Simulation summary

amorphous phase of InGaZnO4 (270 K/ps quench), O atom (neighbours Ga at 1.82 Å (which has 4 O), In at 2.11 Å (5 O), In at 2.12 Å (4 O); 2.46 Å from the defect) at an O vacancy holding one H (charge 0; as H on metal; the missing O was bonded to 1 In, 1 Ga and 1 Zn; nearest metals Zn at 1.7 Å, In at 2.1 Å, Ga at 2.5 Å, Zn at 3.2 Å and Zn at 3.5 Å) by HSE06 on r2SCAN geometries (remark: a learned potential made the glass; this form is never the stable one in HSE06) → s-orbital spin population in the atom's PAW sphere 0.005 electrons, p-orbital spin population in the atom's PAW sphere 0.053 electrons